{"formula": "Mo6CoIr", "sg": "Pm-3", "xc": "SCAN", "total magnetic moment per atom [μB per atom]": 0.34}
{"formula": "(11-20)-oriented CoCu surface", "sg": "P-6m2", "case": "8.7-Å-thick slab", "xc": "PBE", "total magnetic moment per atom [μB per atom]": 0.84}
{"formula": "Mn2PAsS6", "sg": "Cm", "case": "sheet, 1 layer", "xc": "rev-vdW-DF2", "total magnetic moment per atom [μB per atom]": 0.40}
{"formula": "Ta₃VSe₈", "sg": "C2/m", "case": "freestanding sheet, 1 layer thick", "xc": "PBE+D3(BJ)", "total magnetic moment per atom [μB per atom]": 0.06}